Computed values

At the r2SCAN+D4 level, BiCa₂CdSb [Cmc2₁] shows a theoretical band gap of 0.44 eV.